Within BLYP, 3C-SiC (F-43m) (remark: doubtful: it includes the strain energy of another functional's geometry) is found to have an E − E(R3m) of -0.93 meV per atom.